Computed values

At the LDA level, ZrTiGeSi₃ (C2) ((001) in-plane biaxial strain of -2%) shows a near-Fermi-level density of states (DOS, window half-width ≈ 0.2 eV) of 0.347 states/eV per atom, an energy difference ΔE with respect to the unstrained lattice of 13.95 meV per atom and a ⟨σ∥⟩ (tension positive) of -7.285 GPa.

According to PBE, Sc₆InN₇ (C2/m) ([010], [100] shear strain component = +2.25%) has an energy difference ΔE with respect to the unstrained lattice of 2.880 meV per atom and a shear stress of 3.504 GPa.